| Crystal | Case | Method | Remark | Result |
|---|---|---|---|---|
| splitting of chemisorbed MoOI₂ into adsorbed MoI₂ and an oxygen adatom on Si-terminated Mo₅Si₃(110) | - | harmonic transition-state theory on r²SCAN+rVV10//rev-vdW-DF2 | the same calculation in rev-vdW-DF2 missed its lab check on barriers; the saddle has no imaginary mode on a rigid slab | log10 of the forward rate constant in s⁻¹ (200 °C) 8.6; log10 of the forward rate constant in s⁻¹ (300 °C) 9.4; log10 of the forward rate constant in s⁻¹ (400 °C) 9.9; log10 of the backward rate constant in s⁻¹ (300 °C, per site at unit coverages) 1.7 |
| Ta at the coincidence interface of Ru(0001) with N-terminated wurtzite AlN(000-1) | one solute atom per 0.76 nm², matched at 4:3 surface cells, rotated by 30°, AlN strained by 0.5% and 0.5% | RPBE | the same calculation in r2SCAN missed its lab check; an idealized interface, with no sites tried inside the AlN | Rice-Wang change in the work of separation per solute atom (negative if embrittling) (solute on the Ru fracture surface) 0.95 eV |
| a Ga dangling bond (backed by three N) with added SH near the interface of HfO2 on GaN(0001) | 0.7 Å into the GaN from interface 1, the Ga face, (0001), of GaN against HfO2 | r2SCAN | one site in one model; shallow levels aren't counted; a lower structure may be missing; the passivant also bonds to other atoms; its depth differs with its charge | stable charge across the gap of GaN 0.00 e |
| the aqueous cleavage of the Al-O bond of AlCl2(H2O)-OAl(OH)2(H2O) (a cluster model of Al2O3) by OH⁻ | 3 further explicit waters, etchant at 1 mol/L, hydrolysis | PBE0-D3(BJ)/SMD//B3LYP-D4 | this method missed its lab check; the change with temperature is unreliable; the metal has fewer neighbors than in many solids, so may react far more easily than its film; the metal may hold too few waters; ωB97M-V's barriers on metals are below measured ones; forms with a further bridge, which can be much lower, were left out | log10 of the Eyring rate per bond in s⁻¹ (80 °C, 1 mol/L of etchant) 10.5 |
| initially clean, unterminated 4H-SiC(112̄0) after adsorbing 14.9 nm⁻² of F | reaction 1/2 F2(g) → F(surface), simulation cell with a 1.07 nm² cross-section parallel to the surface | r²SCAN+rVV10 | this method missed its lab check on metals; a rebuilt layer, which a real surface needn't reach | mean reaction energy (from zero up to this coverage) -4.47 eV; mean reaction energy (from 11.2 per nm² up to this coverage) -4.06 eV |
| otherwise H-covered diamond(110) | reaction C2H2(g) → C2H2* (addition to dangling bonds; one C atom bonds to the bare site) at a bare C atom, H* on a neighboring C, 1.07 nm² periodic cell | transition-state theory on rev-vdW-DF2//r²SCAN+rVV10 | r2SCAN+rVV10 missed its lab check on barriers | log10 of the rate of crossing the barrier in s⁻¹ (from the gas at 1 Torr, per free site, 700 °C) 1.6; log10 of the rate of crossing the barrier in s⁻¹ (from the gas at 1 Torr, per free site, 900 °C) 1.9; log10 of the rate of crossing the barrier in s⁻¹ (from the gas at 1 Torr, per free site, 1100 °C) 2.1 |
| reaction Hf(N(CH3)2)3(NH3)* → Hf(HN(CH3)2)(N(CH3)2)2(NH2)* on Hf/N-terminated HfN(100) | - | harmonic transition-state theory on rev-vdW-DF2 | this method missed its lab check on barriers | log10 of the forward rate constant in s⁻¹ (200 °C) 5.4; log10 of the forward rate constant in s⁻¹ (300 °C) 6.9; log10 of the forward rate constant in s⁻¹ (400 °C) 7.9; log10 of the backward rate constant in s⁻¹ (300 °C) 1.9 |
| the aqueous cleavage of the Si-O bond of Si(OH)3-OSi(CH3)3 (a cluster model of a silylated oxide or low-k film) by HF with H3O⁺ | 3 further explicit waters, etchant at 1 mol/L, its parts already together, associative path | r²SCAN-D4/SMD//B3LYP-D4 | this method missed its lab check; the change with temperature is unreliable | log10 of the Eyring rate per bond in s⁻¹ (80 °C, 1 mol/L of preassociated etchant) 2.0 |
| Tb-doped antipolar orthorhombic Pbca HfO₂ with 12.5% Tb on the cation sites and 3.12% charge-compensating O vacancies on the O sites | unstressed, disorder represented by a single Hf₂₈Tb₄O₆₂ quasirandom cell | r2SCAN | not checked against measurements | shortest edge of the pseudocubic cell 5.061 Å; middle edge of the pseudocubic cell 5.129 Å; longest edge of the pseudocubic cell 5.262 Å |
| non-crystalline In–Ga–Zn oxide with [In]:[Ga]:[Zn] = 1:3:2 | O atom (bonded to 1 Ga and 3 Zn; 3.45 Å from the defect) at an O vacancy (charge +2; the missing O was bonded to 2 Ga and 1 Zn; nearest metals Ga at 2.0 Å, Zn at 2.2 Å, Ga at 2.2 Å, Ga at 2.9 Å and Ga at 2.9 Å) | LAK on r²SCAN geometries | such values missed their lab check; a learned potential made the glass | quadrupole coupling C_Q of ¹⁷O 4.33 MHz |
| non-crystalline In–Ga–Zn oxide with [In]:[Ga]:[Zn] = 2:1:3 | O atom (neighbours Zn at 1.93 Å (which has 4 O), Zn at 2.01 Å (3 O), Ga at 2.02 Å (4 O), Zn at 2.02 Å (4 O); 2.64 Å from the defect) at an O vacancy (charge 0; the missing O was bonded to 2 In, 1 Ga and 1 Zn; nearest metals In at 1.7 Å, Zn at 1.9 Å, Ga at 2.1 Å, In at 2.7 Å and Zn at 3.7 Å) | HSE06 on r²SCAN geometries | such values missed their lab check; a learned potential made the glass; the sign means little, as η is near 1 | quadrupole coupling C_Q of ¹⁷O -1.82 MHz; field-gradient asymmetry η 0.89 |
| amorphous In-Ga-Zn oxide (In:Ga:Zn = 2:1:1) | O atom (bonded to 3 In and 1 Ga; 3.08 Å from the defect) at two interstitial H from a split H2 (charge 0; as one H on metal and a hydroxyl; the metals nearest to either H are In at 1.7 Å, Zn at 2.5 Å, Ga at 2.6 Å, In at 2.6 Å and Ga at 3.0 Å) | HSE06 on r²SCAN geometries | such values missed their lab check; a learned potential made the glass; the structure isn't a minimum in HSE06; the sign means little, as η is near 1 | quadrupole coupling C_Q of ¹⁷O 1.97 MHz |